Calculated properties

DD-RSH-CAM run on hexagonal BaAl(BO3)F2 (P-62c), vanadium substitutional on Al finished: (-/2-) charge transition level below the CBM = 0.34 eV
r²SCAN with HSE06 band edges run on tetragonal scheelite BiVO4, vanadium self-interstitial finished: (+/0) charge transition level below the CBM = 0.60 eV
r²SCAN with HSE06 band edges run on trigonal MgZnO2 (P3m1), Zn self-interstitial (Zn_{i}) (remark: further charges may be stable) finished: (2+/+) charge transition level below the CBM = 0.28 eV
r²SCAN with HSE06 band edges run on Ba2LaNbO6 (C2/m), La on Ba's site (remark: further charges may be stable) finished: (+/0) charge transition level below the CBM = 0.35 eV
r²SCAN with HSE06 band edges run on orthorhombic Ba4AgAuO6 (Cmcm), antisite Au on the Ba sublattice (Au_{Ba}), 8g site at (0.15, 0.93, 0.25) finished: (-/3-) charge transition level below the CBM = 0.65 eV
r²SCAN+rVV10 with HSE06 band edges run on anti-K2NiF4-type Ca4Sb2O, Fe substitutional on Ca (Fe_{Ca}), 4c site (0, 0.5, 0) finished: (0/-) charge transition level below the CBM = 0.28 eV
DD-RSH-CAM run on orthorhombic BaTiO3 (Amm2), Cl substitutional on O (Cl_{O}), Wyckoff position 4e at (0.5, 0.24, 0.27) (remark: further charges may be stable; By its imaginary polar vibration the perfect crystal would distort at 0 K, and these numbers are for the undistorted form) finished: (+/0) charge transition level below the CBM = 1.20 eV
r²SCAN with HSE06 band edges run on magnesite (MgCO3) (R-3c), Sc substitutional on Mg (Sc_{Mg}) finished: (2-/3-) charge transition level below the CBM = 0.06 eV
r²SCAN with HSE06 band edges run on monoclinic Ca4Nb2O9 (P2_1/c), Ca self-interstitial (Ca_{i}) (remark: further charges may be stable) finished: (2+/+) charge transition level below the CBM = 0.70 eV
DD-RSH-CAM run on monoclinic Ba2SrWO6 (C2/m), O monovacancy (V_{O}), Wyckoff 8j, x = 0.04, y = 0.27, z = 0.32 (remark: further charges may be stable) finished: (+/0) charge transition level below the CBM = 0.89 eV
r²SCAN with HSE06 band edges run on orthorhombic CaGeO3 perovskite, Ge self-interstitial (Ge_{i}) (remark: further charges may be stable) finished: (2+/0) charge transition level below the CBM = 0.31 eV
HSE06 run on monoclinic RbTi2Br9 (P2/c), Nb substitutional on Ti (Nb_{Ti}) finished: (0/-) charge transition level below the CBM = 0.39 eV
DD-RSH-CAM run on monoclinic Bi2Ti2O7 (C2/m), interstitial H (H_{i}) finished: (+/0) charge transition level below the CBM = 0.93 eV, (0/-) charge transition level below the CBM = 0.42 eV
r²SCAN with HSE06 band edges run on triclinic Ba2BiO4 (P1), interstitial H (H_{i}) (remark: further charges may be stable) finished: (+/-) charge transition level below the CBM = 0.16 eV
DD-RSH-CAM run on cubic Ba2ZrTiO6 (Fm-3m), antisite Ti on the Zr sublattice (Ti_{Zr}) finished: (0/-) charge transition level below the CBM = 0.59 eV, (-/2-) charge transition level below the CBM = 0.41 eV
DD-RSH-CAM run on matlockite-type BiOCl, vanadium substitutional on Bi (remark: further charges may be stable) finished: (0/-) charge transition level below the CBM = 0.77 eV